Calculated properties

| crystal | symmetry | case | theory | result |
|---|---|---|---|---|
| mullite-type Bi<sub>2</sub>Al<sub>4</sub>O<sub>9</sub> | - | +2% biaxial strain in the (001) plane, other dimensions held | PBE | CBM effective mass 0.59 m_0 |
| ordered Ge<sub>0.8</sub>Sn<sub>0.2</sub> | No. 119 | - | PBEsol | volume per atom 25.1 Å³/atom |
| PbGe<sub>2</sub>SiTe<sub>5</sub> | No. 156 | - | rev-vdW-DF2 | volume per atom 28.6 Å³/atom |
| Al<sub>3</sub>P<sub>2</sub>As | No. 156 | - | PBEsol+D3 | elastic stiffness c13 46.40 GPa; elastic stiffness c33 160.5 GPa; elastic stiffness c44 37.73 GPa |